Compound, Space group, System, Functional, Net magnetic moment [μB per atom]
Ni4Cu4Ru, I4/mmm, -, DFT-HSE06, 0.6
Co2ZrEr, P4/mmm, -, MS0, 1.1
Ti4RhCo3, P4/mmm, on the lattice of Sc4RhCo3, PBEsol+SOC, 0.4
Rh2USi2, I4/mmm, ε_biax = +2.4% in the (110) plane, PBEsol+SOC, 0.0
TiW2TaCo8, P3m1, -, DFT-PBEsol, 0.2
FeCoGa, P63/mmc, -, LDA (VWN), 1.0
Cu5AgNi2, C2/m, -, HISS, 0.2
RuCrP, Pnma, ε_biax = +1.6% in the (001) plane, DFT-PBEsol, 0.0
ordered VSe1.5Te0.5, R3m, in the Mo2Se3Te lattice, rVV10, 0.3
Au3V, Pm-3m, -, r²SCAN+SOC, 0.9
CoFe4Mn4, I4/mmm, -, DFT-PBEsol, 1.6
NiMn4C2As, P-6m2, -, DFT-HSE06, 1.8